A vacancy–vacancy defect pair (VHf–VO) in monoclinic ordered Hf₀.₅Zr₀.₅O₂ in Pc, monoclinic (polar orthorhombic phase, Hf and Zr in alternate (001) planes, charge -2, on the O site with 2 Hf at 2.04 to 2.13 Å and 1 Zr at 2.17 Å, atom: Zr with 6 O at 2.00 to 2.19 Å, 2.3 Å from the defect) was studied in r²SCAN ΔSCF (remark: such values missed their lab check, which had only other elements), where its EB(Zr 3d) − EB(Zr 3d, perfect crystal) equals -0.14 eV, its Zr 3d initial-state CLS vs. defect-free bulk equals -0.12 eV and its screening contribution to the Zr 3d binding-energy shift with respect to the pristine crystal equals -0.02 eV. Within HSE06 ΔSCF on r²SCAN geometries, a N-for-O substitution (NO) in monoclinic O₂Zr (charge -1, on the O site with 4 Zr at 2.15 to 2.27 Å, atom: Zr with 6 O at 2.07 to 2.28 Å and 1 N at 2.13 Å, 2.1 Å from the defect) (remark: such values missed their lab check, which had only other elements) is found to have an EB(Zr 3d) − EB(Zr 3d, perfect crystal) of -0.69 eV.